self-trapped holes (a peroxide at charge +2) in amorphous Ga-Zn oxide (Ga:Zn = 2:1), Fermi level at the conduction band minimum, against the perfect film | r2SCAN (remark: a learned potential made the glass; not checked against measurements, and a related check on crystals missed) | site-to-site standard deviation of the formation energy with EF at the valence band maximum, q = +2: 0.32 eV